Simulation summary

With PBEsol on HSE06 geometries, we obtain for gold incorporated on the zirconium sublattice in monoclinic zirconia (P2_1/c) (charge 0, spin 1/2, about C1 symmetry, nucleus: Au with 4 O at 1.94 to 2.01 Å, part of the defect, 3.03 Å from the atom with the most spin) (remark: this charge is never the stable one) a N↑ − N↓ in the atom's Voronoi cell of 0.019 electrons.
With PBEsol on HSE06 geometries, we obtain for boron incorporated on the gallium sublattice neighboring antisite gallium on the arsenic sublattice in cubic gallium arsenide (charge -1, spin 1/2, about Cs symmetry, nucleus: Ga with 1 B at 2.12 Å and 3 Ga at 2.43 to 2.54 Å, part of the defect and with the most spin) a N↑ − N↓ in the atom's Voronoi cell of 0.177 electrons.
Calculations on scandium incorporated on the silicon sublattice in disilicon dinitride oxide (Cmc2_1) (charge +1, spin 1, about C1 symmetry, nucleus: Si with 1 O at 1.61 Å and 3 N at 1.71 to 1.76 Å, 1.76 Å from the atom with the most spin) with HSE06 hybrid DFT yield a N↑ − N↓ in the atom's Voronoi cell of 0.000 electrons, a local s-channel spin population (PAW-sphere projection) of -0.003 electrons, a p contribution to the site's PAW-sphere spin magnetisation of -0.008 electrons and a d-projected spin magnetization within the atom's PAW sphere of 0.004 electrons.
Calculations on Be on Al's site next to Ge on Al's site in wurtzite AlN (P63mc) (charge +1, spin 1/2, about C1 symmetry, nucleus: Ge with 4 N at 1.87 to 1.88 Å, part of the defect, 3.75 Å from the atom with the most spin) with r2SCAN on HSE06 geometries yield a N↑ − N↓ in the atom's Voronoi cell of 0.000 electrons.
Calculations on zinc incorporated on the tin sublattice neighboring the hydrogen interstitial in rutile tin dioxide (P4_2/mnm) (charge 0, spin 1/2, about C1 symmetry, nucleus: Sn with 6 O at 2.01 to 2.07 Å, 4.72 Å from the atom with the most spin) with HSE06 hybrid DFT yield a N↑ − N↓ in the atom's Voronoi cell of 0.000 electrons.
Calculations on a substitutional platinum impurity neighboring a substitutional sulfur impurity in diamond cubic silicon (charge 0, spin 1, about C3v symmetry, nucleus: Si with 4 Si at 2.36 Å, 3.8 Å from the atom with the most spin, mean of 6 alike) with DD-PBE0 on HSE06 geometries (remark: the ground state is unsure; sensitive to the k-mesh) yield a N↑ − N↓ in the atom's Voronoi cell of 0.047 electrons.
With r2SCAN on HSE06 geometries, we obtain for Mn on Ga's site next to interstitial N in wurtzite GaN (P63mc) (charge 0, spin 5/2, about C1 symmetry, nucleus: Mn with 5 N at 1.89 to 2.07 Å, part of the defect and with the most spin) (remark: a state with opposed spins is lower; not HSE06's ground state) a N↑ − N↓ in the atom's Voronoi cell of 3.760 electrons.
Calculations on vanadium incorporated on the hafnium sublattice in monoclinic hafnium oxide (charge +2, spin 1/2, about C1 symmetry, nucleus: Hf with 7 O at 2.02 to 2.25 Å, 2.2 Å from the atom with the most spin) with r2SCAN on HSE06 geometries (remark: a lower, rearranged state exists) yield a N↑ − N↓ in the atom's Voronoi cell of -0.007 electrons.
Calculations on tellurium incorporated on the phosphorus sublattice neighboring a gallium monovacancy in 3C-gallium phosphide (charge -1, spin 1/2, about Cs symmetry, nucleus: Ga with 4 P at 2.35 to 2.38 Å, 2.35 Å from the atom with the most spin, mean of 2 alike) with HSE06 hybrid DFT yield a N↑ − N↓ in the atom's Voronoi cell of 0.009 electrons, a local s-channel spin population (PAW-sphere projection) of -0.003 electrons, a p contribution to the site's PAW-sphere spin magnetisation of -0.002 electrons and a d-projected spin magnetization within the atom's PAW sphere of 0.011 electrons.
Calculations on F on O's site next to a vacancy of O in ZrSiO4 (I41/amd) (charge 0, spin 1/2, about Cs symmetry, nucleus: F with 2 Zr at 2.09 to 2.28 Å and 1 Si at 2.33 Å, part of the defect, 2.33 Å from the atom with the most spin) with r2SCAN on HSE06 geometries (remark: this charge is never the stable one) yield a N↑ − N↓ in the atom's Voronoi cell of 0.054 electrons.
With r2SCAN on HSE06 geometries, we obtain for nitrogen incorporated on the oxygen sublattice neighboring silicon incorporated on the aluminum sublattice in sapphire (alumina) (charge -1, spin 1/2, about C1 symmetry, nucleus: Si with 1 N at 1.68 Å and 2 O at 1.76 to 1.77 Å, part of the defect and with the most spin) (remark: this charge is never the stable one) a N↑ − N↓ in the atom's Voronoi cell of 0.533 electrons.
With HSE06 hybrid DFT, we obtain for aluminum incorporated on the silicon sublattice neighboring fluorine incorporated on the carbon sublattice in 4H-silicon carbide (4H polytype, charge +1, spin 1/2, on the hexagonal site of Si and the quasi-cubic site of C, about Cs symmetry, nucleus: Si with 4 C at 1.87 to 1.91 Å, 2.89 Å from the atom with the most spin, mean of 2 alike) (remark: this charge is never the stable one) a N↑ − N↓ in the atom's Voronoi cell of 0.015 electrons, a local s-channel spin population (PAW-sphere projection) of 0.003 electrons, a p contribution to the site's PAW-sphere spin magnetisation of 0.002 electrons and a d-projected spin magnetization within the atom's PAW sphere of 0.003 electrons.
Calculations on W on Hf's site next to a vacancy of O in HfZrO4 (Pc) (polar orthorhombic phase, Hf and Zr in alternate (001) planes, charge +1, spin 1/2, on the O site with 2 Hf and 2 Zr at a mean 2.19 Å, about C1 symmetry, nucleus: Zr with 6 O at 2.03 to 2.34 Å, 3.35 Å from the atom with the most spin) with DD-PBE0 on HSE06 geometries yield a N↑ − N↓ in the atom's Voronoi cell of -0.006 electrons.
With r2SCAN on HSE06 geometries, we obtain for the oxygen–vacancy pair in cubic diamond (carbon) (charge +1, spin 1/2, about Cs symmetry, nucleus: C with 3 C at 1.49 to 1.51 Å, with the most spin, mean of 2 alike) (remark: may be spin-contaminated) a N↑ − N↓ in the atom's Voronoi cell of 0.592 electrons.
Calculations on iron incorporated on the lanthanum sublattice in hexagonal lanthanum oxide (P-3m1) (charge +3, spin 2, about C1 symmetry, nucleus: Fe with 4 O at 1.70 to 1.73 Å, part of the defect and with the most spin) with DD-PBE0 on HSE06 geometries (remark: this charge is never the stable one; a lower, rearranged state exists) yield a N↑ − N↓ in the atom's Voronoi cell of 2.537 electrons.
With PBEsol on HSE06 geometries, we obtain for boron incorporated on the silicon sublattice neighboring antisite silicon on the nitrogen sublattice in β-silicon nitride (charge +1, spin 1/2, on the N site with 3 Si at a mean 1.73 Å, about C1 symmetry, nucleus: Si with 3 N at 1.71 to 1.72 Å and 1 Si at 2.21 Å, 2.21 Å from the atom with the most spin) a N↑ − N↓ in the atom's Voronoi cell of 0.030 electrons.
Calculations on interstitial Mn in zinc-blende SiGe (F-43m) (an ordered alloy, charge 0, spin 3/2, about C3v symmetry, nucleus: Si with 4 Ge at 2.38 to 2.43 Å and 1 Mn at 2.53 Å, 2.53 Å from the atom with the most spin) with r2SCAN on HSE06 geometries (remark: the ground state is unsure) yield a N↑ − N↓ in the atom's Voronoi cell of 0.029 electrons.
With r2SCAN on HSE06 geometries, we obtain for Al on Mg's site next to Ti on Mg's site in MgO (Fm-3m) (charge +1, spin 1, about C2v symmetry, nucleus: Ti with 6 O at 2.14 to 2.17 Å, part of the defect and with the most spin) a N↑ − N↓ in the atom's Voronoi cell of 1.653 electrons.
Calculations on iridium incorporated on the indium sublattice in bixbyite indium oxide (Ia-3) (charge +2, spin 1, on the In site with 6 O at a mean 2.18 Å, about Ci symmetry, nucleus: Ir with 6 O at 1.90 to 2.02 Å, part of the defect and with the most spin) with HSE06 hybrid DFT yield a N↑ − N↓ in the atom's Voronoi cell of 1.258 electrons, a local s-channel spin population (PAW-sphere projection) of 0.082 electrons, a p contribution to the site's PAW-sphere spin magnetisation of 0.008 electrons and a d-projected spin magnetization within the atom's PAW sphere of 1.270 electrons.
With PBEsol on HSE06 geometries, we obtain for sulfur incorporated on the oxygen sublattice neighboring sulfur incorporated on the oxygen sublattice in α-quartz silica (charge +1, spin 1/2, about C2 symmetry, nucleus: Si with 3 O at 1.59 to 1.60 Å and 1 S at 2.15 Å, 2.15 Å from the atom with the most spin, mean of 2 alike) a N↑ − N↓ in the atom's Voronoi cell of 0.014 electrons.
Calculations on N on O's site next to Ti on Hf's site in HfSiO4 (I41/amd) (charge 0, spin 1/2, about Cs symmetry, nucleus: Ti with 7 O at 2.01 to 2.27 Å and 1 N at 2.06 Å, part of the defect, 2.06 Å from the atom with the most spin) with r2SCAN on HSE06 geometries yield a N↑ − N↓ in the atom's Voronoi cell of -0.025 electrons.
With r2SCAN on HSE06 geometries, we obtain for nitrogen incorporated on the oxygen sublattice neighboring an yttrium monovacancy in cubic yttrium oxide (charge +1, spin 1/2, on the Y site with 6 O at a mean 2.28 Å, about C1 symmetry, nucleus: Y with 6 O at 2.22 to 2.43 Å, 3.62 Å from the atom with the most spin) a N↑ − N↓ in the atom's Voronoi cell of 0.003 electrons.